Simulation summary

Calculations on FrNbN2 in Fd-3m with LDA+SOC yield a lowest optical phonon at the zone centre (negative if imaginary) of -114.3 cm⁻¹.
With r2SCAN+D3(BJ), we obtain for LiVF6 in C2/m a lowest optical phonon at the zone centre (negative if imaginary) of -44.27 cm⁻¹, a mean electronic relative permittivity of 2.480 and a long-wavelength refractive index (mean over directions) of 1.575.
With HSE06, we obtain for L12 CrPd3 (+4.5% shear strain between [110] and [001]) (remark: not the ground state) a lowest optical phonon at the zone centre (negative if imaginary) of 124.9 cm⁻¹.
With PBEsol, we obtain for RhSn2 in I4/mcm (+1% biaxial strain in the (110) plane) a lowest optical phonon at the zone centre (negative if imaginary) of 92.49 cm⁻¹.
Calculations on ZrAl3-type Pd3In (+2% uniaxial strain along [001]) with PET-OMat-S (machine-learned potential) yield a lowest optical phonon at the zone centre (negative if imaginary) of 90.82 cm⁻¹.
Calculations on HfPd5 in Cmmm with PET-OMat-S (machine-learned potential) yield a lowest optical phonon at the zone centre (negative if imaginary) of 105.6 cm⁻¹.
Calculations on ZrSi2C3 in Imm2 with PET-OMat-S (machine-learned potential) yield a lowest optical phonon at the zone centre (negative if imaginary) of 182.0 cm⁻¹, a mean lattice thermal conductivity at 300 K of 32.02 W/(m K) and a mean lattice thermal conductivity at 300 K with a single isotope of each element of 34.59 W/(m K).
Calculations on Ni2SnIn in P4/mmm with PBEsol yield a lowest optical phonon at the zone centre (negative if imaginary) of 38.69 cm⁻¹.
Calculations on BeZn2O3 in Imm2 with r2SCAN yield a lowest optical phonon at the zone centre (negative if imaginary) of 119.8 cm⁻¹, a mean lattice thermal conductivity at 300 K of 22.96 W/(m K) and a mean lattice thermal conductivity at 300 K with a single isotope of each element of 25.12 W/(m K).
With HSE06, we obtain for Ru2Si3 in I4/mmm (on the lattice of Ru2Al3) (remark: doubtful: a missing or small moment may come from starting with too little spin, or none) a lowest optical phonon at the zone centre (negative if imaginary) of -64.98 cm⁻¹.
With HSE06, we obtain for Cr2Tl in I4/mmm a lowest optical phonon at the zone centre (negative if imaginary) of 129.1 cm⁻¹.
Calculations on B2PAs in P-4m2 (+3% shear strain between [100] and [001]) with PBEsol yield a lowest optical phonon at the zone centre (negative if imaginary) of 245.1 cm⁻¹, a mean lattice thermal conductivity at 300 K of 388.2 W/(m K), a lattice thermal conductivity across the c axis at 300 K of 418.1 W/(m K), a lattice thermal conductivity along the c axis at 300 K of 328.2 W/(m K) and a mean lattice thermal conductivity at 300 K with a single isotope of each element of 416.5 W/(m K).
Calculations on SeOF2 in P1 (at 3 GPa) with LDA yield a lowest optical phonon at the zone centre (negative if imaginary) of 168.9 cm⁻¹.
Calculations on MgCdPb2As4 in I-4 with r2SCAN yield a lowest optical phonon at the zone centre (negative if imaginary) of 43.39 cm⁻¹.
With r2SCAN, we obtain for Ca2In4SO7 in R3m a lowest optical phonon at the zone centre (negative if imaginary) of 83.85 cm⁻¹, a mean electronic relative permittivity of 4.115 and a long-wavelength refractive index (mean over directions) of 2.029.
With PET-OMat-S (machine-learned potential), we obtain for CaLaNi2As2 in P-3m1 a lowest optical phonon at the zone centre (negative if imaginary) of 81.05 cm⁻¹.